Calculated properties

Calculations on the V(N)–V(Ga) pair in GaN (charge +3, spin 3/2, about Cs symmetry, nucleus: Ga with 4 N at 1.94 to 1.95 Å, 3.51 Å from the atom with the most spin, mean of 2 alike) with DFT-HSE06 (remark: a state with opposed spins is lower; the ground state is unsure; the isotropic part lacks core polarization) yield an isotropic ⁶⁹Ga hyperfine coupling a of -3.05 MHz and an axial ⁶⁹Ga hyperfine coupling b (A∥ = a + 2b) of 0.20 MHz.